DFT results

Formula	Symmetry	System	Functional	Remark	Substitution energy E_sub [eV]
alpha-LiGaO2	R-3m	N substituting for O, 1 in 14	SevenNet-l3i5 (machine-learned potential)	-	5.08
C5Ti8	R-3m, rhombohedral	B_C defect (site 2 of 3), substitution level 1/10	PET-MAD-S 1.6 (machine-learned potential)	-	1.25
C3PbSi2	Imm2, orthorhombic	Ga_Si defect, substitution level 1/10	DFT-r2SCAN	doubtful: it includes the strain energy of another functional's geometry	1.97
MgB2TiO6	R-3	Zr substituting for Ti, 1 in 4	DFT-PBE	-	-1.10
GeSi5	P-1, triclinic	C_Ge defect, substitution level 1/4	PET-OMat-S (machine-learned potential)	-	1.62
O5PTa	C2/c, monoclinic	Sn_P defect, substitution level 1/4	DFT-r2SCAN	doubtful	6.06
Al3Cu	C2/m, monoclinic	B_Al defect (next to 9 Al and 3 Cu), substitution level 1/27	DFT-PBE	doubtful: it includes the strain energy of another functional's geometry	2.21
RbSn2AsBr2	P-6m2	Se substituting for Br, 1 in 8	DFT-r2SCAN	doubtful	0.88
ZnGeN2	R3m	O substituting for N (next to 1 Ge and 3 Zn), under -0.8% of biaxial strain in the (0001) plane (on the ordered crystal's own axes), 1 in 14	DFT-PBEsol	-	-2.23
cubic BaZrO3	Pm-3m	Hf substituting for Zr, 1 in 8	PET-OMAD-S (machine-learned potential)	-	-0.37
GaAlAs2	P2/m	Ge substituting for As (next to 1 Al, 1 As and 2 Ga), 1 in 16	DFT-r2SCAN	-	1.13
NbS2Se2Ta	P-6m2, hexagonal	Sc_Nb defect, substitution level 1/4	PBE+D3(BJ)	-	-0.44